Computed values

When the ionizing collision of an electron with a free MoOClBr molecule producing MoOCl + Br⁺ + 2e is calculated with B2GP-PLYP-D3(BJ)//ωB97X-D3(BJ) (remark: not checked against measurements), the thermodynamic threshold (T = 0 K) is 15.55 eV.
When isolated Cu(ads) on biaxially strained Ru(0001) (ε = −1.5%, compressive) is calculated with transition-state theory on r²SCAN+rVV10 (remark: not checked against measurements; the program warned about an electronic state), the Γ_hop per path in the easiest direction at 25 °C is 2.3e+10 s⁻¹ and the Γ_hop per path in the easiest direction at 100 °C is 5.5e+10 s⁻¹.
We ran transition-state theory on r²SCAN+rVV10 on the reaction SiMe3(NMe2) → SiMe3* + NMe2* (SiMe3(NMe2) = (dimethylamino)trimethylsilane) on bare CoSi2(111), ending in a Si-Co-Si trilayer (1.10 nm² cell, gas at 10 Pa) (remark: this method missed its lab check on sticking probabilities; with estimated vibrations) and found that its log10 of the pre-exponential factor for the reaction from the adsorbed state in s⁻¹ at 250 °C is 14.9 and its log10 of the rate constant from the adsorbed state in s⁻¹ at 250 °C is 3.3.
We ran PBEsol on rescaled r²SCAN geometries on wolfram (Im-3m) and found that its DOS_bulk(E_F) is 0.442 states/(eV atom).
When Cu_Ru substitutional defect in amorphous Ru46W28N26 (averaged over sites) is calculated with PBEsol on r²SCAN geometries (remark: not checked against measurements; a learned potential made the glass; only 2 sites gave a value), the energy of substitution with Cu and Ru chemical potentials taken from the bulk elements is 0.51 eV.
We ran HSE06 on r²SCAN geometries on an O atom (bonded to 2 In and 1 Zn; 3.54 Å from the defect) at interstitial H (charge -1; as a hydroxyl; nearest metals Ga at 2.4 Å, Zn at 2.4 Å, Ga at 2.6 Å, In at 2.8 Å and Zn at 2.9 Å) in amorphous 2:2:1 indium-gallium-zinc oxide (remark: such values missed their lab check; a learned potential made the glass; it may ionize in a larger cell; metals trap two of the electrons, and in HSE06 such forms are almost never as stable as charge +1) and found that its C_Q(¹⁷O) is 4.64 MHz.
We ran transition-state theory on rev-vdW-DF2//r²SCAN+rVV10 on the reaction [C2H2N3]* + Ru(tmm)(CO)3 → [C2H2N3]Ru(tmm)(CO)2* + CO (Ru(tmm)(CO)3 = tricarbonyl(trimethylenemethane)ruthenium) at a full inhibitor layer of 1,2,4-triazole (bound by triazole + NH2* → C2H2N3* + NH3; 3.4 per nm²), less one molecule per cell, on amorphous Si3N4 surface with 4.3 NH2 nm⁻² and 4.3 NH nm⁻² (1.16 nm² periodic slab, gas held at 10 Pa) (remark: not checked against measurements; from a constrained structure, not a true saddle; its edge-sharing tetrahedra may be unusually reactive; one patch of a glass that a learned potential made; the separated products may be too high; the slab has a lower form; with estimated vibrations) and found that its log10 of the site-normalised net rate (s⁻¹) at 150 °C, parallel reactions not considered is -5.3, its log10 of the site-normalised net rate (s⁻¹) at 250 °C, parallel reactions not considered is -4.3 and its log10 of the site-normalised net rate (s⁻¹) at 350 °C, parallel reactions not considered is -3.6.
When zinc blende GaN with Mg on 6.25% of the cation sites and compensating vacancies on 2.08% of the N sites (stress-free, one quasi-random Ga45Mg3N47 cell) is calculated with HSE06 on r²SCAN+rVV10 geometries (remark: not checked against measurements), the E − E_wz is 19.7 meV per formula unit.
We ran DFT-r2SCAN on calcium-doped wurtzite ZnO (41.7% of cation sites) (zero stress, one Zn28Ca20O48 special quasirandom structure (SQS)) (remark: not checked against measurements) and found that its thickness-extensional coupling factor squared, k_t² is 34.4 %.
When an unsupported (10-10) film with a thickness of 1.12 nm, made of molybdenum monophosphide (P-6m2) (asymmetric slab of 8 atomic layers, P-terminated top surface) is calculated with PBEsol on rescaled r²SCAN geometries (remark: not checked against measurements), the per-atom excess energy E_exc vs. bulk (0 K) is 0.384 eV per atom and the excess energy per unit nominal surface area at 0 K is 2.43 J m⁻².
When the gas-phase reaction [CaMe2]2 → 2 CaMe2 is calculated with PBE0-D3(BJ) (remark: not checked against measurements), the enthalpy of dissociation at 298 K is 215.2 kJ/mol and the reaction entropy at 298 K and 1 bar is 175 J/(mol K).
We ran DFT-r2SCAN on an In atom (bonded to 6 O at 2.12 to 2.26 Å) in amorphous 2:1:2 indium-gallium-zinc oxide (non-defective cell, melt-quench realization 3) (remark: such values missed their lab check, which had only other elements; a learned potential made the glass) and found that its nuclear quadrupole interaction constant C_Q(¹¹⁵In) is -85 MHz and its quadrupolar asymmetry parameter η_Q is 0.71.
When an O atom (neighbours Zn at 1.94 Å (which has 4 O), Zn at 2.04 Å (4 O), In at 2.16 Å (5 O), In at 2.17 Å (6 O); 3.98 Å from the defect) at an O vacancy (charge 0; the missing O was bonded to 1 In, 1 Ga and 1 Zn; nearest metals Zn at 1.6 Å, Ga at 1.9 Å, In at 1.9 Å, Ga at 2.6 Å and Ga at 3.0 Å) in InGaZnO4 with an amorphous structure (broadened by 1 eV, energy scale aligned to the experimental peak of ZnO) is calculated with r²SCAN with a full core hole (remark: not checked against measurements; a learned potential made the glass), the X-ray absorption cross-section σ at O K-edge peak 1 of 3 is 1.01 Mb, the σ_abs at O K-edge peak 2 of 3 is 0.80 Mb and the peak absorption cross section σ_peak at the oxygen K edge (3rd peak out of 3) is 0.55 Mb.
We ran PBEsol ΔSCF on r²SCAN+rVV10 geometries on a C atom (bonded to H and 2 C; one of 4 alike) of intact adsorbed benzotriazole on amorphous Al2O3 with 7.2 OH per nm² (coverage 0.90 per nm²) (remark: not checked against measurements; one small patch, and a learned potential made the glass; the surface is metastable, as it has a lower form) and found that its core-level C 1s binding-energy shift (relative to C bonded to H and 2 C in gaseous benzotriazole, 1.38 and 1.40 Å from its heavy neighbours) is -0.04 eV.
When an O atom (bonded to 3 Ga; 2.09 Å from the defect) at an O vacancy holding one H (charge -1; as H on metal; the missing O was bonded to 1 Ga and 3 Zn; nearest metals Ga at 1.6 Å, Zn at 1.6 Å, Ga at 2.0 Å, Ga at 3.2 Å and Ga at 3.3 Å) in amorphous 1:3:2 indium-gallium-zinc oxide is calculated with HSE06 on r²SCAN geometries (remark: such values missed their lab check; a learned potential made the glass; it may ionize in a larger cell; metals trap two of the electrons, and in HSE06 such forms are almost never as stable as charge +1), the C_Q(¹⁷O) is 5.24 MHz.
When the reaction CH3OH* → CH3* + OH* on Rh(111) precovered with 9.9 CO per nm² (1.01 nm² cell) is calculated with harmonic transition-state theory on rev-vdW-DF2 (remark: this method missed its lab check on clean surfaces' barriers; the barrier may be too high, as the path starts above the reactants' lowest state), the log10 of the forward rate constant in s⁻¹ at 200 °C is -8.1, the log10 of the forward rate constant in s⁻¹ at 300 °C is -4.3, the log10 of the forward rate constant in s⁻¹ at 400 °C is -1.7, the log10 of the reverse reaction rate per site in s⁻¹ at unit coverages and 300 °C is 0.9 and the log10 of the reactive sticking probability at 300 °C, assuming no blocking by the layer is -15.6.
We ran LC-ωPBE on the •Si≡N3 defect near the interface of Si3N4 on polar-face GaN (1.0 Å into the amorphous Si3N4 from interface 2, the N face, (000-1), of GaN against Si3N4, total charge 0, reaction: Si• + H2 → Si-H + H) (remark: one path at one site in one model; not checked against measurements) and found that its energy barrier from the initial state to the transition state is 0.59 eV.
When Al2(NiPr2)2H4(s) (crystalline molecular solid, C2/c symmetry, primitive-cell Z = 2) is calculated with rev-vdW-DF2, the mean Al–N bond distance is 1.979 Å, the intermolecular d_min(H···H) is 2.27 Å, the intermolecular d_min(C···H) is 2.89 Å and the intermolecular d_min(C···C) is 3.51 Å.
When wurtzite ZnO with Al on 8.33% of the cation sites and compensating vacancies on 4.17% of the cation sites (stress-free, one quasi-random Zn42Al4O48 cell, single domain) is calculated with DFT-PBEsol (remark: not checked against measurements), the piezoelectric coefficient e33 is 1.24 C m⁻², the piezoelectric coefficient e31 is -0.60 C m⁻², the piezoelectric coefficient e15 is -0.47 C m⁻² and the e31,eff of a substrate-clamped thin film is -1.20 C m⁻².
When C on Si's site in MnP-type NiSi (Pnma) is calculated with DFT-r2SCAN (remark: not checked against measurements), the V_rel is -5.2 Å³, the slope of the defect formation energy versus biaxial strain in the (001) plane (tensile positive) is 108 meV/% and the slope of defect formation energy vs. axial tensile strain, uniaxial stress in the [100] direction is 7 meV/%.
When atomic H on Br-precovered Mo(110) (3.6 Br/nm²) (supercell area of 1.12 nm²) is calculated with rev-vdW-DF2, the d(H_ads–Mo_surf), shortest is 1.92 Å.
We ran r²SCAN with a full core hole on an O atom (neighbours Zn at 1.95 Å (which has 4 O), Zn at 2.04 Å (4 O), In at 2.21 Å (5 O), In at 2.23 Å (6 O)) in a-In-Zn-O (cation ratio In:Zn = 1:1) (pristine, quenched model 3, 1 eV broadening, energies calibrated against the measured ZnO peak) (remark: not checked against measurements; a learned potential made the glass) and found that its X-ray absorption cross-section σ at O K-edge peak 1 of 4 is 1.08 Mb, its σ_abs at O K-edge peak 2 of 4 is 0.84 Mb, its peak absorption cross section σ_peak at the oxygen K edge (3rd peak out of 4) is 0.85 Mb and its σ_abs at the 4th of 4 O K-edge maxima is 0.40 Mb.
When the gas-phase dissociation Ge(OH)(OiPr) → Ge(OH) + OiPr is calculated with CCSD(T)//ωB97X-D3(BJ) (remark: not checked against measurements), the D_0 is 4.17 eV.
When an extra Y atom in amorphous Ta2N (relaxed from the largest voids, mean over sites) is calculated with PBEsol on r²SCAN geometries (remark: the same calculation in r2SCAN missed its lab check; a learned potential made the glass; other atoms move most in some hops; some hops don't start from their lowest state; the glass settled further at some sites; single hops understate the barrier to diffusion), the smallest single-jump activation barrier is 2.59 eV and the insertion energy at the transition state of the easiest hop, with respect to bulk Y is 2.59 eV.